Ga5NP3As (R3m), (11-20) slab, 5.6-Å-thick slab | HSE | ionisation energy: 5.7 eV
Ta2AlO6 (P42/mnm), (1 0 0) slab, 9.3-Å-thick slab | HSE | ionisation energy: 5.4 eV
FeNb2O6 (C2/m), (0 0 1) slab, 17.9-Å-thick slab | HISS | ionisation energy: 6.1 eV
KCuCl2, (11-20) film, about 10 Å thick (on the ordered crystal's own axes) | HSE | ionisation energy: 6.5 eV
cubic Rb3Bi, (1 1 0) slab, 9.5-Å-thick slab | MS-PBEl | ionisation energy: 2.5 eV
BaMgO2 (P4/nmm), (1 0 0) slab, 11.8-Å-thick slab | PBEsol+D3 | ionisation energy: 4.1 eV
AcHO2 (P21), (1 0 0) slab, 17.0-Å-thick slab | GGA-PBEsol | ionisation energy: 4.5 eV
LiCl (P63/mmc), (10-10) surface, 12.3 Å film | HSE | ionisation energy: 8.5 eV
Te2SeO7, sheet | GGA-PBEsol | ionisation energy: 8.1 eV
Sc2CS (P63/mmc), (11-20) slab, 5.1-Å-thick slab | HSE | ionisation energy: 4.3 eV
ordered In0.8Al0.2P (I-4m2), (1 0 0) slab, 4.1-Å-thick slab | LDA | ionisation energy: 5.4 eV
ordered Cd0.75Hg0.25Se (Pmc21), (1 1 0) slab, 11.3-Å-thick slab | r²SCAN | ionisation energy: 5.9 eV
ordered In0.6Ga0.4P0.8Sb0.2 (R3m), (11-20) slab, 6.2-Å-thick slab | GGA-PBEsol | ionisation energy: 5.2 eV
Ca4MgTe5 (R-3m), (11-20) slab, 8.8-Å-thick slab | LDA | ionisation energy: 4.7 eV
ZrSeTe (C2/m), nanosheet, number of layers: 2 | HSE06+D3(BJ) | ionisation energy: 5.3 eV
Sr2P (R-3m), (11-20) surface, 8.9 Å film | r²SCAN | ionisation energy: 2.5 eV
ScBiS2 (C2/c), (010) surface, 5.5 Å film | AM05 | ionisation energy: 4.4 eV
Sc3AuO6 (P-1), (1 0 0) slab, 6.4-Å-thick slab | r2SCAN+D3(BJ) | ionisation energy: 6.2 eV
LiH2N, Ni substituting for Li in a sheet, 12.5% Ni | GGA-PBEsol (remark: doubtful: the cells may differ in a second way, such as a distortion that only some of them made, so their differences needn't come from the stated change) | ionisation energy: 3.1 eV
Cs2NaScH6 (Fm-3m), (1 1 0) slab, 9.4-Å-thick slab | GGA-PBEsol | ionisation energy: 4.9 eV
CdSnS2 (P63mc), (11-20) surface, 10.2 Å film | GGA-PBEsol | ionisation energy: 5.3 eV
KO (Cmce), (110) surface, 4.8 Å film | LDA | ionisation energy: 2.3 eV
AlVO4 (Cmcm), (1 1 0) slab, 13.6-Å-thick slab | GGA-PBEsol | ionisation energy: 7.8 eV
MgPSe3, nanosheet | HISS | ionisation energy: 7.0 eV